First-principles data

r2SCAN gives AgKB2Cl8 (space group R-3) an electron density of states mass of 0.92 m_e, an effective density of conduction states at 300 K of 2.2e+19 per cm³, a distance to the next conduction band of 1.60 eV, a hole mass of 4.2 m_e, a hole density of states mass of 9.3 m_e and an effective density of valence states at 300 K of 7.1e+20 per cm³.
r2SCAN predicts that lanthanum oxycarbonate (space group Cmcm) has an electron density of states mass of 2.5 m_e, an effective density of conduction states at 300 K of 1e+20 per cm³, a distance to the next conduction band of 0.00 eV, a hole mass of 1.9 m_e, a hole density of states mass of 3.1 m_e and an effective density of valence states at 300 K of 1.3e+20 per cm³.